First-principles data

* (112̄0)-oriented LiOsO₃ surface (space group No. 167), film thickness 5.1 Å: DFT-PBEsol γ_surf 1.39 J m⁻²
* (112̄0)-oriented TiNiSi₄ surface (space group No. 166), film thickness 7.3 Å: DFT-PBE γ_surf 1.41 J m⁻²
* (010)-oriented Na₂CdSnSe₄ surface (space group No. 12), film thickness 8.0 Å: DFT-PBEsol γ_surf 0.26 J m⁻²
* (110)-oriented ScAg₂Al surface (space group No. 225), film thickness 9.2 Å: PET-OMat-S (machine-learned potential) γ_surf 1.11 J m⁻²
* (010)-oriented TaW₃Ag surface (space group No. 8), film thickness 4.6 Å: DFT-PBE γ_surf 2.34 J m⁻²
* (010)-oriented Pd₄Co₂Si₃ surface (space group No. 38), film thickness 15.5 Å: DFT-PBE (remark: doubtful: it includes the strain energy of another functional's geometry) γ_surf 2.00 J m⁻²
* (100)-oriented HfPtSi₂ surface (space group No. 31), film thickness 6.2 Å: AM05 γ_surf 1.44 J m⁻²
* (110)-oriented tetragonal WSi₂ surface (space group No. 139), film thickness 13.7 Å: PET-MAD-S 1.6 (machine-learned potential) γ_surf 2.24 J m⁻²
* (112̄0)-oriented SnSi₂CGe₂ surface (space group No. 156), film thickness 3.8 Å: DFT-r2SCAN γ_surf 0.97 J m⁻²
* (100)-oriented IrPtSi₂ surface (space group No. 31), film thickness 3.5 Å: PET-OMat-S (machine-learned potential) γ_surf 1.35 J m⁻²
* (112̄0)-oriented InBAsBi surface (space group No. 160), film thickness 8.3 Å: DFT-PBE γ_surf 0.33 J m⁻²
* (101)-oriented Bi₂O₂Se surface (space group No. 139), film thickness 3.7 Å: r2SCAN+D4 (remark: doubtful: it includes the strain energy of another functional's geometry) γ_surf 0.54 J m⁻²
* (110)-oriented RuNiAl₂ surface (space group No. 123), film thickness 8.5 Å: DFT (LDA) (remark: doubtful: it includes the strain energy of another functional's geometry) γ_surf 2.29 J m⁻²
* Pb5SeTe4 (space group R-3m), (11-20) surface, 4.5 Å film: MACE-MPA-0 (machine-learned potential) γ_surf 0.15 J m⁻²
* zinc-blende ZnSe (space group F-43m), (110) surface, 12.0 Å film: DFT-PBEsol γ_surf 0.42 J m⁻²; vs measured: surface energy 0.6 J/m² ((110) face, fracture energy, fracture experiments)
* (101)-oriented CoNiSi₄ surface (space group No. 123), film thickness 9.2 Å: DFT-PBEsol γ_surf 1.50 J m⁻²
* (100)-oriented Ba₄BiSb surface (space group No. 107), film thickness 5.3 Å: PET-MAD-S 1.6 (machine-learned potential) γ_surf 0.32 J m⁻²
* Hg (space group Im-3m), (001) surface, 5.7 Å film: r2SCAN+D3(BJ) (remark: doubtful: it includes the strain energy of another functional's geometry) γ_surf 0.37 J m⁻²
* (100)-oriented CaPd₂Ge₂ surface (space group No. 139), film thickness 4.4 Å: DFT-PBE γ_surf 0.88 J m⁻²
* (110)-oriented zinc blende AlP surface (space group No. 216), film thickness 3.9 Å: r2SCAN+D3(BJ) (remark: doubtful: it includes the strain energy of another functional's geometry) γ_surf 0.96 J m⁻²
* (101)-oriented CsFe₂As₂ surface (space group No. 139), film thickness 10.8 Å: MACE-MPA-0 (machine-learned potential) γ_surf 0.61 J m⁻²
* (001)-oriented W₄GaS₈ surface (space group No. 216), film thickness 9.8 Å: DFT-PBE γ_surf 0.40 J m⁻²
* (010)-oriented ordered Sn₀.₅Ge₀.₅S surface (space group No. 8), film thickness 5.8 Å: DFT-PBEsol γ_surf 0.42 J m⁻²
* (100)-oriented RuCuAl₄ surface (space group No. 97), film thickness 11.9 Å: PET-MAD-S 1.6 (machine-learned potential) γ_surf 2.00 J m⁻²